DFT results

With r²SCAN+rVV10, we obtain for a slab model of the monoclinic Hf0.5Zr0.5O2 (111) surface (P21/c, free-standing, 5 cation layers) (Hf/Zr/Hf/Zr plane sequence, 2 O replaced per side per 49 Å² cell, with 2 F for every O removed) (remark: not checked against measurements) a spacing between cation layers 1 and 2 (counted from the face with the higher vacuum level) of 2.834 Å, a spacing between cation layers 2 and 3 (counted from the face with the higher vacuum level) of 2.826 Å, a spacing between cation layers 3 and 4 (counted from the face with the higher vacuum level) of 2.824 Å and a spacing between cation layers 4 and 5 (counted from the face with the higher vacuum level) of 2.840 Å.